First-principles data

Task: estimate the r2SCAN+rVV10//rev-vdW-DF2 result for the CH(CH3)CH2CH2CH2CH2 ring adsorbed on Pt(111) (remark: the same calculation in rev-vdW-DF2 missed its lab check on binding energies).
Answer: ΔG_ads (harmonic approximation, 200 °C, 10 Pa) 0.22 eV, ΔG_ads (harmonic approximation, 300 °C, 10 Pa) 0.47 eV and ΔG_ads (harmonic approximation, 400 °C, 10 Pa) 0.72 eV

Q: What does ωB97M-V//ωB97X-D3(BJ) give for gaseous AlF(NH2) (name: amidofluoroaluminium)?
A: The Al 3s contribution to the hole orbital after ionisation without geometry relaxation is 52 %, the Al 3p contribution to the hole orbital after ionisation without geometry relaxation is 24 %, the F 2p contribution to the hole orbital after ionisation without geometry relaxation is 6 %, the N 2p contribution to the hole orbital after ionisation without geometry relaxation is 5 %, the hole-orbital weight outside the occupied free-atom shells (vertical ionization) is 7 % and the r_rms (ionized orbital, vertical ionization) is 1.6 Å.